DFT results

Crystal  Symmetry  Functional  Result
RbMnPO$_{4}$  P2$_{1}$  r2SCAN+U  elastic constant C$_{44}$ 21.4 GPa; elastic constant C$_{55}$ 14.6 GPa; elastic constant C$_{66}$ 15.7 GPa; elastic constant C$_{15}$ 2.7 GPa; elastic constant C$_{25}$ -4.6 GPa; elastic constant C$_{35}$ 2.2 GPa
CaCu$_{2}$Al$_{3}$  Cmcm  r2SCAN meta-GGA  bulk modulus K 78 GPa
Cs4PbCd3Cl12  Im-3m  r2SCAN+rVV10  E$_{form}$ -1.9 eV atom⁻¹
Ba2Ag5Al5  Pmmm  r2SCAN meta-GGA  shortest Ag–Al bond length 2.75 Å; shortest Ag–Ag distance 2.93 Å; shortest Ba–Ag bond length 3.25 Å